First-principles data

RuCo2Ni2 (C2/m) was studied in HSE12s, where its calculated band-gap energy equals 0.00 eV.

A film, in (100) orientation, of chromium phosphide (about 9 Å thick, with Mo for the outermost Cr) was studied in HSE06 hybrid DFT, where its calculated band-gap energy equals 0.00 eV.

Within HSE06 hybrid DFT, the manganese palladium phosphide MnPdP (P4/nmm) is found to have a calculated band-gap energy of 0.00 eV.

The (110) surface of Ti4Ru5Si (P4/mmm) (8.6 Å film) was studied in HSE06 hybrid DFT, where its calculated band-gap energy equals 0.00 eV.

the scandium arsenide Sc2As (P-62m) was studied in DFT-LDA, where its calculated band-gap energy equals 0.00 eV.

SrPSe3 (P21/c) was studied in HSE12, where its calculated band-gap energy equals 3.42 eV.

In2GaP2Sb (Cm) was studied in HSE06@PBE, where its calculated band-gap energy equals 0.96 eV.

Within HSE06 hybrid DFT, the (0 0 1) facet of nickel copper selenide Ni4CuSe8 (F-43m) (9.9 Å film) is found to have a calculated band-gap energy of 0.00 eV.

the cesium vanadium iodide CsVI3 (P63/mmc) was studied in HSE06 hybrid DFT (remark: not the ground state), where its calculated band-gap energy equals 3.41 eV.

Within HSE06 hybrid DFT, the (1 1 0) facet of Ti-Mo compound TiMo3 (Fm-3m) (4.4 Å film) is found to have a calculated band-gap energy of 0.00 eV.

Within HSE06 hybrid DFT, the (1 0 0) facet of Fe-Al compound Fe3Al2 (Fdd2) (8.6 Å film) is found to have a calculated band-gap energy of 0.00 eV.

Within optB88-vdW, the (11-20) facet of Fe-Co-Ni compound FeCoNi2 (P-3m1) (6.2 Å film) is found to have a calculated band-gap energy of 0.00 eV.